Calculated properties

orthorhombic Co5Ir (Amm2) by r2SCAN meta-GGA -> magnitude of ms(Ir) with SOC 0.59 Bohr magnetons, net spin moment with SOC 9.66 μB per formula unit
orthorhombic Te3V (Cmcm) by r2SCAN+rVV10 -> magnitude of ms(V) with SOC 1.11 Bohr magnetons
monoclinic K3Np2S6Ti (C2/m) by r2SCAN meta-GGA -> magnitude of ms(Np) with SOC 3.45 Bohr magnetons, magnitude of ms(Ti) with SOC 0.96 Bohr magnetons, net spin moment with SOC 8.74 μB per formula unit
KAgBiCl6 (C2) by r2SCAN+rVV10 -> magnitude of ms(Ag) with SOC 0.40 Bohr magnetons
tetragonal FeRh2W (P4/mmm) by r2SCAN meta-GGA -> magnitude of ms(W) with SOC 0.58 Bohr magnetons, magnitude of ms(Fe) with SOC 2.76 Bohr magnetons, net spin moment with SOC 1.98 μB per formula unit
trigonal CoHgO6Pu (P-31c) by r2SCAN+U -> magnitude of ms(Pu) with SOC 1.09 Bohr magnetons
monoclinic Au2FePd8 (C2/m) by r2SCAN meta-GGA -> magnitude of ms(Fe) with SOC 3.63 Bohr magnetons, magnitude of ms(Pd) with SOC 0.28 Bohr magnetons, net spin moment with SOC 5.78 μB per formula unit
rhombohedral BaIrNa (R-3m) by r2SCAN meta-GGA -> magnitude of ms(Ir) with SOC 0.51 Bohr magnetons